DFT results

We ran DFT-PBEsol on HfTaN2 [P-3m1] and found that its formation energy is -1.32 eV/atom.
When BaHfFe2Si2 [P4mm] is calculated with r²SCAN+rVV10 (remark: doubtful: it includes the strain energy of another functional's geometry), the formation energy is -0.23 eV/atom.
We ran DFT-PBEsol on Ca3BN3 [P4/mmm] and found that its formation energy is -1.19 eV/atom.
We ran DFT-PBE on PdPtSi2 [Pmc21] and found that its formation energy is -0.60 eV/atom.
When ordered AlAs0.6Sb0.4 [C2] is calculated with PBE+D3 (remark: doubtful: it includes the strain energy of another functional's geometry), the formation energy is -0.36 eV/atom.
When IrAg [Cmmm] is calculated with SevenNet-l3i5 (machine-learned potential), the formation energy is 0.40 eV/atom.
When YPtBi [F-43m] is calculated with DFT-PBEsol, the formation energy is -1.05 eV/atom.
When TiW2NbSi4 [Pmm2] is calculated with SevenNet-l3i5 (machine-learned potential), the formation energy is -0.32 eV/atom.
When SiGe [Pm] is calculated with DFT-PBEsol (remark: doubtful: it includes the strain energy of another functional's geometry), the formation energy is 0.03 eV/atom.
We ran LAK on Hf3ZrS3Se5 [P3m1] (remark: doubtful: it includes the strain energy of another functional's geometry) and found that its formation energy is -1.59 eV/atom.
When LaIn6 [P4/nbm] is calculated with DFT-PBEsol, the formation energy is -0.27 eV/atom.
When Cd2Sc2AlGaO8 [Pm] is calculated with DFT-PBEsol, the formation energy is -2.46 eV/atom.
When Sn2ZrGeS4Se4 [C2] is calculated with DFT-PBEsol, the formation energy is -0.48 eV/atom.
When NbO2 [C2/m] is calculated with DFT-PBE (remark: doubtful: it includes the strain energy of another functional's geometry), the formation energy is -2.49 eV/atom. As measured, NbO2 (I41/a) has a formation enthalpy of -812 kJ/mol (298 K).
We ran DFT-PBE on Re2Fe3C [P41212] and found that its formation energy is 0.21 eV/atom.
We ran PET-OMAD-S+D3(BJ) (machine-learned potential) on GaSbSe2Te [R3m] and found that its formation energy is -0.26 eV/atom.
We ran PET-MAD-S 1.6 (machine-learned potential) on BaCd4La [F-43m] and found that its formation energy is -0.33 eV/atom.
When Ru2CuNi [Pmmm] is calculated with PET-OMat-S (machine-learned potential), the formation energy is 0.28 eV/atom.
We ran SCAN on TiTaAl6 [C2/m] (remark: doubtful: it includes the strain energy of another functional's geometry) and found that its formation energy is -0.38 eV/atom.
When Ni3CuSn2 [P-6m2] is calculated with DFT-PBE, the formation energy is -0.05 eV/atom.
We ran DFT-PBE on WCo2Al [Fm-3m] (spins ferromagnetic) and found that its formation energy is -0.18 eV/atom.
When Sr2ZrSnO6 [P4/mcc] is calculated with RPBE (remark: doubtful: it includes the strain energy of another functional's geometry), the formation energy is -2.66 eV/atom.
We ran SevenNet-0 (machine-learned potential) on SnSrHf2O6 [P4/mmm] and found that its formation energy is -2.93 eV/atom.
When Sn2GeSiO8 [Cmmm] is calculated with SevenNet-l3i5+D3(BJ) (machine-learned potential), the formation energy is -1.90 eV/atom.
We ran PET-OMat-S+D3(BJ) (machine-learned potential) on ordered GaTe0.5Se0.5 [P-6m2] and found that its formation energy is -0.41 eV/atom.
We ran SevenNet-l3i5 (machine-learned potential) on Zr2NbO6 [Immm] and found that its formation energy is -2.91 eV/atom.
When NaClF2 [R-3m] is calculated with PBEsol+D3(BJ), the formation energy is -1.58 eV/atom.
When AlIn3AsSb3 [R3m] is calculated with DFT (LDA), the formation energy is -0.12 eV/atom.
We ran DFT-PBE on Na6GaAlF12 [R-3m] (remark: doubtful: it includes the strain energy of another functional's geometry) and found that its formation energy is -2.86 eV/atom.
We ran PET-OMat-S (machine-learned potential) on RuCo2Si6 [P-3m1] and found that its formation energy is -0.38 eV/atom.
We ran DFT-PBE on ScMn6Ge6 [P6/mmm] and found that its formation energy is -0.33 eV/atom.
When InGaPAs [R3m] is calculated with PBE+D3(BJ), the formation energy is -0.27 eV/atom.